Simulation summary

| Crystal | Case | Functional | Remark | Result |
|---|---|---|---|---|
| hydroxylated MgO(111) with 1.1 of its 13.1 bridging OH groups per nm² replaced by F | reaction OH(surface) + HF(g) → F(surface) + H2O(g), 0.92 nm² cell | RPA@PBEsol//r²SCAN+rVV10 | not checked against measurements | average ΔE of reaction over the coverage range from zero to the present coverage -0.94 eV |
| H-saturated Ge(110) (one H bonded to each top Ge atom) after 0.7 HF per nm² have been adsorbed | reaction HF(g) → HF(surface, split or whole), 1.36 nm² cell | r²SCAN+rVV10 | this method missed its lab check on metals; a rebuilt layer, which a real surface needn't reach | average ΔE of reaction over the coverage range from zero to the present coverage 0.13 eV |
| F adsorbed on clean W(100), coverage 20.0 nm⁻² | reaction 1/2 F2(g) → F(surface), 0.80 nm² cell | r²SCAN+rVV10 | this method missed its lab check; a rebuilt layer, which a real surface needn't reach; r2SCAN+rVV10's magnetism here may be an artefact | average ΔE of reaction over the coverage range from zero to the present coverage -4.10 eV; mean energy change of the reaction on going from 15.0 nm⁻² to this coverage -2.92 eV |
| initially bare In0.5Ga0.5As(110), after adsorbing 12.3 Cl per nm² | reaction HCl(g) → Cl(surface) + 1/2 H2(g), 1.46 nm² cell | HSE06//r²SCAN+rVV10 | r2SCAN+rVV10 missed its lab check on metals; a rebuilt layer, which a real surface needn't reach; the alloy is an ordered stand-in | average ΔE of reaction over the coverage range from zero to the present coverage -0.46 eV |
| F-adsorbed cubic TaN(100) (θ = 7.8 F/nm², initially adsorbate-free surface) | reaction F(g) → F(surface), 0.77 nm² cell | r²SCAN+rVV10 | not checked against measurements; r2SCAN+rVV10's magnetism here may be an artefact; the starting surface has a lower form | average ΔE of reaction over the coverage range from zero to the present coverage -5.64 eV |
| rearranged form of amorphous Si3N4 with NH2 and NH, after replacing 1.7 NH2 per nm² by Br | reaction NH2(surface) + HBr(g) → Br(surface) + NH3(g), 1.16 nm² cell | RPBE//r²SCAN+rVV10 | not checked against measurements; its edge-sharing tetrahedra may be unusually reactive; one patch of a glass that a learned potential made; the starting surface has a lower form | mean energy change of the reaction on going from 0.9 nm⁻² to this coverage -0.30 eV |
| initially bare InP(110), after adsorbing 12.2 H per nm² | reaction 1/2 H2(g) → H(surface), 1.47 nm² cell | rev-vdW-DF2//r²SCAN+rVV10 | r2SCAN+rVV10 missed its lab check on metals; a rebuilt layer, which a real surface needn't reach | mean energy change of the reaction on going from 10.9 nm⁻² to this coverage 0.41 eV |
| rearranged form of fluorinated α-Al2O3(1-102), with terminal F and bridging F, after replacing 2.5 O per nm² by 2 F each | reaction O(surface) + F2(g) → 2 F(surface) + 1/2 O2(g), 1.22 nm² cell | RPBE//r²SCAN+rVV10 | not checked against measurements; a rebuilt layer, which a real surface needn't reach | average ΔE of reaction over the coverage range from zero to the present coverage -4.34 eV |